Calculated properties

formula; space group; system; theory; average surface stress (fxx + fyy)/2 (positive in tension) [N/m]
Pd4Sb(110) slab; I4/m; half a plane of Sb termination above Pd; r2SCAN meta-GGA; 2.4